[HSE06] Ni1 Pd1 Zr2 in Pmc21: calculated band gap = 0.00 eV
[HSE06] HgCd4Se2Te3 in R3m: calculated smallest direct gap = 0.762 eV